*C<sub>2</sub>H<sub>4</sub> → *CH<sub>2</sub>CH + *H over Ir(111) | rev-vdW-DF2 (remark: not checked against measurements) | reaction energy for separately adsorbed reactants and products -0.17 eV
Ru (0001), bare, reaction MoCl5 → MoCl4* + Cl* at a full inhibitor layer of 3-hexyne (bound by hexyne → C6H9* + ½ H2; 3.2 per nm²), surface cell area 1.57 nm² | rev-vdW-DF2//r²SCAN+rVV10 (remark: not checked against measurements; a product has no bond to the surface, and might desorb) | ΔE, separated reactants → adsorbed products -1.40 eV
Mo (110), bare, reaction C4H10N* → C4H9* + HN* at a full inhibitor layer of butylamine (bound by BuNH2 → C4H10N* + ½ H2; 5.9 per nm²), surface cell area 1.54 nm² | r²SCAN+rVV10 (remark: this method missed its lab check on layers' densities and losses; the products may lie far above their lowest places) | energy of reaction to the adsorbed products -0.26 eV
C6* (ring) → C6* (chain) on Rh(111), chain-C6: a chain of bare carbon atoms, ring-C6: a ring of bare carbon atoms | optB88-vdW//rev-vdW-DF2 (remark: not checked against measurements) | reaction energy for separately adsorbed reactants and products -0.38 eV
W (110), bare, reaction SiH2I2 → SiHI* + H* + I* (in which further bonds part too), surface cell area 1.13 nm² | rev-vdW-DF2//r²SCAN+rVV10 (remark: not checked against measurements; other bonds change too) | ΔE, separated reactants → adsorbed products -4.80 eV
reaction Rh(Me-amd)(CO)2* → Rh(CO)2* + Me-amd* on Si-terminated MnP-type RhSi(011) (axes b < a < c), Me-amd: N,N'-dimethylacetamidinate | r²SCAN+rVV10//rev-vdW-DF2 (remark: this method puts whole depositions too far uphill) | reaction energy for separately adsorbed reactants and products -0.72 eV
amorphous Si3N4 with 4.3 NH2 and 4.3 NH per nm², reaction [C8H17O3P]H* + MoCl5 → [C8H17O3P]MoCl4* + HCl at a full inhibitor layer of octylphosphonic acid (bound by OctPO3H2 + NH2* → PC8H18O3* + NH3; 4.3 per nm²), 1.16 nm² cell | r²SCAN+rVV10 (remark: not checked against measurements; a chelated product may be lower; its edge-sharing tetrahedra may be unusually reactive; one patch of a glass that a learned potential made; the slab has a lower form) | overall reaction energy, separated reactants to separated products 2.00 eV
SiH<sub>2</sub>I<sub>2</sub>(ads) → SiHI<sub>2</sub>(ads) + H(ads) on NiSi(010) (Ni/Si termination, b < a < c) | rev-vdW-DF2 (remark: not checked against measurements; a bond is so stretched that an adsorbate may be little more than its pieces) | reaction energy for separately adsorbed reactants and products -0.71 eV
Cu (111), bare, reaction pyridine → C5H4N* + H* (by C-H scission), surface cell area 0.88 nm² | optB88-vdW//r²SCAN+rVV10 (remark: not checked against measurements) | ΔE, separated reactants → adsorbed products -0.32 eV
IrAl(110), Al/Ir-terminated: cyclo[CCCH<sub>2</sub>CH<sub>2</sub>CHCHCHCH<sub>2</sub>]* → cyclo[CCCH<sub>2</sub>CHCHCHCHCH<sub>2</sub>]* + H* | RPBE//rev-vdW-DF2 (remark: not checked against measurements) | reaction energy for separately adsorbed reactants and products -0.44 eV
otherwise Cl-covered Si(001)-2×1, reaction SiHCl(g) → SiHCl* (addition to dangling bonds; the Si atom bridges the two sites) at the two atoms of one dimer (bare Si and bare Si), 2.36 nm² cell | RPBE//r²SCAN+rVV10 (remark: not checked against measurements) | reaction energy ΔE (separated reactants → product) -2.42 eV
a-SiO<sub>2</sub> (4.1 OH/nm²), reaction [C7H17NO2Si]H* + MoCl5 → [C7H17NO2Si]MoCl4* + HCl at a full inhibitor layer of (3-aminopropyl)triethoxysilane (bound by APTES + H* → SiC7H18NO2* + C2H6O; 1.4 per nm²), surface cell area 1.45 nm² | HSE06-D3(BJ)//r²SCAN+rVV10 (remark: not checked against measurements; one patch of a glass that a learned potential made; the slab has a lower form) | ΔE, separated reactants → adsorbed products -0.76 eV
amorphous HfO2 with 6.7 OH per nm², reaction O-H* + HfCp(NMe2)3 → O-Hf(C5H5)(NMe2)2* + HNMe2 (HfCp(NMe2)3 = (cyclopentadienyl)tris(dimethylamido)hafnium) at a full inhibitor layer of iodoethane (bound by EtI → C2H5* + I*; 1.7 per nm²), 1.19 nm² cell | HSE06-D3(BJ)//r²SCAN+rVV10 (remark: not checked against measurements; one patch of a glass that a learned potential made) | overall reaction energy, separated reactants to separated products -1.17 eV
cleavage of the acetylacetonate ligand from adsorbed AlH(acac) on Al/Rh-terminated RhAl(110) (both fragments remaining adsorbed), acac: acetylacetonate | RPBE//rev-vdW-DF2 (remark: this method puts whole depositions too far uphill) | reaction energy for separately adsorbed reactants and products 2.35 eV
stepped (0001) surface of 4H-SiC (bilayer step height), all other surface sites capped by H, reaction CH3* + H* → CH4(g) (recombinative desorption) at two neighbouring atoms of a step's edge (C-CH3 and C-H), 2.62 nm² supercell | r²SCAN+rVV10 (remark: not checked against measurements; its electronic state is in doubt) | reaction energy to the adsorbed products, before desorption 2.80 eV | desorption energy of the gaseous product 0.13 eV
splitting of surface-bound Mo(NH<sub>2</sub>)(CO)<sub>4</sub> into surface-bound Mo(NH)(CO)<sub>4</sub> and one hydrogen adatom on the (001) face of beta-Mo<sub>2</sub>N terminated by molybdenum and nitrogen | rev-vdW-DF2 (remark: this method puts whole depositions too far uphill) | reaction energy for separately adsorbed reactants and products -0.03 eV
organosilicate glass (SiCOH) with CH3/Si = 2/3 (Si<sub>27</sub>C<sub>18</sub>O<sub>45</sub>H<sub>54</sub> model), reaction Si-CH3 + HF → Si-F + CH4 of one molecule with one Si-CH3 bond, for one representative 1.83 Å Si–C bond, attacked Si coordinated by 3 O and 1 C, leaving C by 3 H and 1 Si, at 108°, 111° and 113° to the breaking bond | r²SCAN on r²SCAN+rVV10 geometries (remark: the same calculation in r2SCAN+rVV10 missed its lab check on reaction energies; the glass is a bond-switching model) | final-state energy relative to the free reactant molecule and pristine glass (by-product in the gas phase, negative if exoergic) -1.72 eV
the reaction MoH2Cp2* + H* → MoH2(Cp)* + CpH* on Si-terminated tetragonal MoSi2(112) | optB88-vdW//rev-vdW-DF2 (remark: this method puts whole depositions too far uphill) | reaction energy for separately adsorbed reactants and products -1.49 eV
clean GaN(0001) with a 2×2 Ga-adatom reconstruction, reaction Al(CH3)3(g) → Al(CH3)2* + CH3* (dissociative adsorption; Al(CH3)2 goes to the Ga rest atom and CH3 to the Ga adatom) at an adatom and the nearest rest atom (bare Ga and bare Ga), 1.05 nm² supercell | rev-vdW-DF2//r²SCAN+rVV10 (remark: not checked against measurements) | reaction energy from separated reactants to product -1.73 eV